We ran HSE06 hybrid DFT on Sn2PbCaCl8 (P-1, #2) and found that its theoretical Eg is 4.06 eV.
We ran r2SCAN meta-GGA on V3InBa2O11 (P2_1/c, #14) and found that its m*_DOS (electrons) is 6.0 m0, its electron effective density of states (Nc) at 300 K is 3.7e+20 cm^-3, its E_CB2 − E_CB1 is 0.00 eV, its effective mass of a hole (m*h) is 9.4 m0, its valence-band density-of-states effective mass is 13 m0 and its valence band effective density of states Nv at 300 K is 1.1e+21 cm^-3.
We ran HSE06 hybrid DFT on RbMgPdCl6 (C2) and found that its theoretical Eg is 1.83 eV.
When Al2NiS4 (P4_122, #91) is calculated with r2SCAN meta-GGA, the elastic constant C11 is 184 GPa, the elastic constant C12 is 40.7 GPa, the elastic constant C13 is 77.4 GPa, the elastic constant C33 is 149 GPa, the elastic constant C44 is 71.4 GPa and the elastic constant C66 is 35.9 GPa.
When Hf2Mn3Ni (R-3m) is calculated with r2SCAN meta-GGA, the imaginary part of the dielectric constant due to interband transitions at 3 eV is 13 and the imaginary part of the dielectric constant due to interband transitions at 5 eV is 8.2.
When YLaK2Te4 (P2/m, #10) is calculated with r²SCAN+rVV10, the hull distance is 7 meV/atom, the E_coh is 4.25 eV per atom, the crystallographic density Dx is 4.62 g/cm³ and the formation energy with SOC is -1.691 eV per atom.
When Cu4Ni2Sr (I4/mmm, #139) is calculated with r2SCAN meta-GGA, the mean Sr Bader volume is 15.3 Å³, the mean Ni Bader volume is 13.7 Å³ and the mean Cu Bader volume is 13.9 Å³.
We ran HSE06 hybrid DFT on CaZnMn3Si5O15 (P-1) and found that its theoretical Eg is 4.33 eV.
We ran r2SCAN meta-GGA on Zn2IrRh (Cm, #8) and found that its absorption cross section per particle volume (C_abs/V) for a small sphere immersed in water, 400 to 700 nm is 12 μm²/μm³ and its absorption cross section per particle volume (C_abs/V) for a small sphere immersed in water, 700 to 1350 nm is 4.1 μm²/μm³.
We ran r2SCAN meta-GGA on IrGaSrO5 (C2/c, #15) (remark: With all its spins parallel, the crystal lies 26 meV per spin above this order in r2SCAN, which is far less than in the model. So its spins don't follow the model, and none of these values can be relied on) and found that its average spin moment per Ir atom including induced moments is 1.55 μ_B.
We ran r2SCAN meta-GGA on BaIn2Al (Cmcm) and found that its principal component of the electric field gradient at the barium site is 4.74 ×10²¹ V/m², its EFG asymmetry (Ba) is 0.12, its unsigned quadrupole coupling constant (QCC) of Ba is 27.1 MHz, its Ba NQR frequency ν_NQR (highest line) is 13.6 MHz, its principal component of the electric field gradient at the indium site is 5.79 ×10²¹ V/m² and its EFG asymmetry (In) is 0.01.
We ran r2SCAN meta-GGA on RuTaSc (I4/mmm, #139) and found that its E_f is -0.40 eV per atom.
We ran r2SCAN meta-GGA on Sn4Rh6B (P6_3/mmc, #194) and found that its hyperbolic window width is 0.00 eV and its mean imaginary dielectric constant ε₂ due to interband transitions at wavelengths of 800 to 2500 nm is 33.
We ran r2SCAN meta-GGA on RhAsP (P2_1/c, #14) and found that its b-axis hole effective mass is 0.23 m0, its hole effective mass at 11° from [10−1] is 0.25 m0 and its hole effective mass at 12° from [101] is 0.67 m0.
When AlGdBa2Te5 (P-1, #2) is calculated with r²SCAN+rVV10, the volume is 35.7 Å3/atom.
We ran r2SCAN meta-GGA on LaBS3 (P2_1/m, #11) and found that its compression modulus is 45 GPa.